DFT results

1. titanium vanadium oxide TiVO4 (Imm2, No. 44): HSEsol net magnetization 0.17 μB/atom
2. CaMnAsH (100) surface (P4/nmm, No. 129), thickness t = 3.8 Å: r2SCAN net magnetization 0.98 μB/atom